Computed values

At the DD-r2SCANH level, IrSi4O10 (space group No. 130) shows a max. atomic spin moment m_s of 1.620 μ_B.
According to MACE-MPA-0 (machine-learned potential), CoYSm (space group No. 71) (+1% biaxial strain in the (100) plane, other dimensions held) has an E(ε) − E(0) of 1.322 meV atom⁻¹ and a mean in-plane stress (negative in compression) of 0.810 GPa.
According to PET-OMat-S (machine-learned potential), Ga7P4Sb3 (space group No. 160) has a stiffness matrix element C44 of 30.94 GPa, a polycrystalline Poisson's ratio ν (Hill average) of 0.249, a hardness (Vickers, empirical estimate) of 5.162 GPa, a polycrystalline longitudinal sound velocity of 4.661 km s⁻¹, a speed of sound (shear waves, polycrystal) of 2.695 km s⁻¹ and a Debye temperature derived from elastic moduli of 306.1 K.
According to r2SCAN+D3(BJ), Hf4Se7Te (space group No. 156) (-4.5% biaxial strain in the (0001) plane) has a unit cell dimension a of 3.604 Å, a unit cell dimension c of 25.66 Å, a volumetric mass density of 8.021 g/cc, a mean NN distance of 2.650 Å, a minimum first-shell distance around Se of 2.612 Å and a maximum first-shell Se–neighbour separation r_max of 2.640 Å.
According to hybrid DFT (HSE06), AuPF6 (space group No. 225) has a theoretical direct band gap of 3.348 eV.
According to DFT-LDA, GaNa2I3 (space group No. 15) (remark: doubtful: it includes the strain energy of another functional's geometry) has an E_f of -1.2 eV/atom.
According to r2SCAN0, AlYO3 (space group No. 62) has a theoretical VBM–CBM gap of 8.7 eV.
At the PET-OMat-S (machine-learned potential) level, CuLa3SiS7 (space group No. 173) shows an E_f of -1.7 eV/atom.
According to vdW-DF2, Ni3In2As (space group No. 166) has an E_f of 0.1 eV/atom.
At the MACE-MPA-0 (machine-learned potential) level, Ni6HfAs (space group No. 123) shows an E_f of -0.3 eV/atom.
At the rSCAN level, La2YBiO4Te2 (space group Amm2) (-3% uniaxial strain along [010]) shows a theoretical VBM–CBM gap of 1.4 eV.
According to r2SCAN+D3(BJ), V2Pt3S4Se6 (space group P3m1) (+1.5% biaxial strain in the (0001) plane, other dimensions held) has a mean NN distance of 2.467 Å, a minimum first-shell distance around Pt of 2.420 Å and a maximum first-shell Pt–neighbour separation r_max of 2.500 Å.